DFT results

(101)-oriented α-cristobalite SiO2 with surface concentrations of 2.4 × 10¹⁴ OSi(CH3)3/cm² and 2.4 × 10¹⁴ OH/cm², O atom (in a molecule with no bond to the surface; bonded to H and C; accepting an H bond from O, donating an H bond to O) of intact adsorbed iPrOH, coverage 0.61 per nm² | PBEsol ΔSCF on r²SCAN+rVV10 geometries (remark: its lab check passed, but had no case like this; one of several forms of this termination) | O 1s binding energy (referenced to the vacuum level of the adsorbate-free surface, calibrated to one measured line) 537.49 eV | oxygen 1s core-electron binding energy shift (ΔCEBE) from the same level in the substrate 0.26 eV